Simulation summary

We ran r2SCAN meta-GGA on CaLa4CeNb6O24 [P-1] (element: O) and found that its surface V_O formation energy is 4.23 eV.

When Ni2MoO6 [P-31m, No. 162] is calculated with r2SCAN+U, the surface V_O formation energy is 0.05 eV.